Computed values

alpha-cristobalite SiO2(101) bearing 4.9 × 10¹⁴ F atoms/cm², after subsequent adsorption of 0.6 × 10¹⁴ HF molecules/cm², 1.63 nm^2 surface supercell
functional: r2SCAN+rVV10
remark: a rebuilt layer, which a real surface needn't reach; from a provisional projection
mean H-O ICOHP (added H bonded to 1 O): -9.13 eV
mean H-O bond order ICOBI (added H bonded to 1 O): 0.79

otherwise bare anatase TiO2(101) slab carrying 2.6 adsorbed HF per nm², 1.16 nm^2 surface supercell
functional: r2SCAN+rVV10
remark: from a provisional projection
mean H-O ICOHP (added H bonded to 1 O): -9.32 eV
mean H-O bond order ICOBI (added H bonded to 1 O): 0.78

initially bare bixbyite Y2O3(111) surface at an adsorbed HCl coverage of 0.5 nm⁻², 1.94 nm^2 surface supercell
functional: r2SCAN+rVV10
remark: from a provisional projection
mean H-O ICOHP (added H bonded to 1 O): -9.35 eV
mean H-O bond order ICOBI (added H bonded to 1 O): 0.82

structurally rearranged fluorine-bearing amorphous HfO2 that has adsorbed 3.3 HF molecules per square nanometer, 1.20 nm^2 surface supercell
functional: r2SCAN+rVV10
remark: a rebuilt layer, which a real surface needn't reach; from a provisional projection; one patch of a glass that a learned potential made
mean H-O ICOHP (added H bonded to 1 O): -9.07 eV
mean H-O bond order ICOBI (added H bonded to 1 O): 0.73

hydroxylated monoclinic ZrO2(-111), with 4.5 bridging OH per nm², after adsorbing 1.5 HF per nm², 1.33 nm² cell
functional: r2SCAN+rVV10
remark: a rebuilt layer, which a real surface needn't reach; from a provisional projection
mean H-O ICOHP (added H bonded to 1 O): -9.08 eV
mean H-O bond order ICOBI (added H bonded to 1 O): 0.78

initially clean α-Al2O3(0001) surface after adsorption of 0.7 HBr molecules per nm², 1.37 nm^2 surface supercell
functional: r2SCAN+rVV10
remark: from a provisional projection
mean H-O ICOHP (added H bonded to 1 O): -9.02 eV
mean H-O bond order ICOBI (added H bonded to 1 O): 0.76

HCl/wz-ZnO(10-10) adsorption system (8.9 molecules nm⁻², initially bare surface), 1.34 nm^2 surface supercell
functional: r2SCAN+rVV10
remark: a rebuilt layer, which a real surface needn't reach; from a provisional projection
mean H-O ICOHP (added H bonded to 1 O): -9.25 eV
mean H-O bond order ICOBI (added H bonded to 1 O): 0.75

clean (100) surface of MgO following HCl adsorption to a coverage of 11.4 molecules/nm², 1.41 nm^2 surface supercell
functional: r2SCAN+rVV10
remark: a rebuilt layer, which a real surface needn't reach; from a provisional projection
mean H-O ICOHP (added H bonded to 1 O): -9.52 eV
mean H-O bond order ICOBI (added H bonded to 1 O): 0.77

hydroxylated rutile SnO2(110), with 4.7 terminal OH and 4.7 bridging OH per nm², after adsorbing 6.2 HCl per nm², 1.29 nm^2 surface supercell
functional: r2SCAN+rVV10
remark: from a provisional projection; sensitive to the slab's thickness
mean H-O ICOHP (added H bonded to 1 O): -8.13 eV
mean H-O bond order ICOBI (added H bonded to 1 O): 0.66

initially clean bixbyite In2O3(111) with 4.5 adsorbed H atoms per nm², 1.78 nm^2 surface supercell
functional: r2SCAN+rVV10
remark: a rebuilt layer, which a real surface needn't reach; electrons probably enter the slab's conduction band, so it's sensitive to the cell and method; from a provisional projection
mean H-O ICOHP (added H bonded to 1 O): -9.28 eV
mean H-O bond order ICOBI (added H bonded to 1 O): 0.81

restructured bare (010) surface of β-Ga2O3 following adsorption of 20.4 hydrogen atoms per square nanometer, 1.37 nm^2 surface supercell
functional: r2SCAN+rVV10
remark: a rebuilt layer, which a real surface needn't reach; from a provisional projection
mean H-O ICOHP (added H bonded to 1 O): -9.24 eV
mean H-O bond order ICOBI (added H bonded to 1 O): 0.76